Mg<sub>5</sub>ZnS<sub>2</sub>Te<sub>4</sub> (P3m1, No. 156), (0001) plane strained biaxially by +2.4%, remaining dimensions unchanged by GGA-PBEsol (remark: without LO-TO splitting) → top zone-centre optical mode 353 cm⁻¹
L12 Pt<sub>3</sub>Sn (Pm-3m, No. 221) by HSE (remark: without LO-TO splitting) → top zone-centre optical mode 175 cm⁻¹
YAl<sub>3</sub>O<sub>6</sub> (R3, No. 146), +2.25% [0001] uniaxial strain by r²SCAN (remark: without LO-TO splitting) → top zone-centre optical mode 755 cm⁻¹
BeHg<sub>2</sub>Zn<sub>2</sub>Se<sub>5</sub> (I-4m2, No. 119), +2.4% [100] uniaxial strain, lateral dimensions fixed by GGA-PBEsol (remark: without LO-TO splitting) → top zone-centre optical mode 457 cm⁻¹
Sc<sub>2</sub>NiZn<sub>3</sub> (R-3m, No. 166) by PET-OMat-S (machine-learned potential) (remark: without LO-TO splitting) → top zone-centre optical mode 270 cm⁻¹
Ir<sub>4</sub>Cu<sub>3</sub> (R3, No. 146), under 20 GPa pressure by HSE (remark: without LO-TO splitting) → top zone-centre optical mode 259 cm⁻¹
Ca<sub>2</sub>ZnO<sub>3</sub> (Immm, No. 71) by rigid-ion Morse (force field) (remark: without LO-TO splitting) → top zone-centre optical mode 761 cm⁻¹
SnGeSi<sub>2</sub>O<sub>8</sub> (P2/m, No. 10) by GGA-PBEsol (remark: without LO-TO splitting) → top zone-centre optical mode 892 cm⁻¹
NiAs-type niobium monosulfide, -2% [1-100] uniaxial strain by r²SCAN (remark: without LO-TO splitting) → top zone-centre optical mode 381 cm⁻¹
Zn6S5Te (Cm), +2% uniaxial strain along [010], other dimensions held by Stillinger-Weber (force field) (remark: without LO-TO splitting) → top zone-centre optical mode 447 cm⁻¹
Sc<sub>3</sub>CuAl<sub>3</sub>Si<sub>2</sub> (P-62m, No. 189) by GGA-PBEsol (remark: without LO-TO splitting) → top zone-centre optical mode 357 cm⁻¹
TiZrSn<sub>2</sub>Sb<sub>2</sub> (P4mm, No. 99) by HSE (remark: without LO-TO splitting) → top zone-centre optical mode 233 cm⁻¹